First-principles data

DFT-r2SCAN predicts that In3MgCa [I-4m2, no. 119] has a B0 of 44 GPa. r²SCAN+rVV10 gives orthorhombic CaCsI3 a B0 of 18 GPa. DFT-r2SCAN gives Pt3CuB [C2/m] a B0 of 203 GPa. DFT-r2SCAN predicts that Ti4P3 [I-43d, no. 220] has a B0 of 158 GPa. DFT-r2SCAN predicts that SnIr4Sc5 [P4/mmm, no. 123] has a B0 of 132 GPa. DFT-r2SCAN predicts that Li3GaF6 [Pna21] has a B0 of 64 GPa. r²SCAN+U predicts that MoCaSiO5 [C2/c, no. 15] has a B0 of 127 GPa. DFT-r2SCAN predicts that ErSeO3Cl [Pnma, no. 62] has a B0 of 46 GPa. r²SCAN+rVV10 predicts that PtBa5Se4 [I4/mmm, no. 139] has a B0 of 41 GPa. r²SCAN+rVV10 predicts that C16H30CrO4P2 [P-1, no. 2] has a B0 of 11 GPa. DFT-r2SCAN predicts that GaSr2Ge3 [Cm, no. 8] has a B0 of 51 GPa. r²SCAN+rVV10 predicts that C10H8N6 [P2_1, no. 4] has a B0 of 16 GPa.